DFT results

Sr2ZnNSb (P21/m), neutral Sr-on-Zn antisite, 30-atom cell; HSE06; theoretical largest E_g near the Fermi energy 0.948 eV; theoretical electronic gap between occupied and empty levels 0.948 eV
Ga4Al4P7As (R3m), neutral Al-on-Ga antisite (site 3 of 4), 48-atom cell; HSE06; theoretical largest E_g near the Fermi energy 1.743 eV; theoretical electronic gap between occupied and empty levels 1.743 eV